Computed values

Task: estimate the GW (G0W0@PBE) result for PbSiC2 [R3m].
Answer: calculated smallest direct gap 1.518 eV

Task: estimate the LDA (VWN) result for Ga₂PI [R3m].
Answer: calculated smallest direct gap 0.861 eV